crystal & space group & method & remark & mixing energy relative to Sr$_2$IrPtN$_2$ and Sr$_2$IrPtC$_2$ in the Pmmm structure [meV atom⁻¹] \\
\hline
Sr$_2$IrPtCN & F222, No. 22 & r2SCAN meta-GGA & doubtful: the cell and its end members may not have kept one structure & -52.86 \\